{"formula": "amorphous InGaZnO4 of low density (5.53 g/cm³)", "case": "Ga atom (bonded to 4 O; 3.64 Å from the defect) at an O vacancy holding two H (charge +2; as one H on metal and a hydroxyl; the missing O was bonded to 2 In and 2 Zn; nearest metals In at 1.9 Å, In at 2.1 Å, Zn at 2.4 Å, Zn at 3.1 Å and Ga at 3.6 Å)", "xc": "r2SCAN", "remark": "such values missed their lab check; a learned potential made the glass", "⁷¹Ga quadrupole coupling constant (C_Q) [MHz]": -24.2, "EFG tensor asymmetry": 0.39}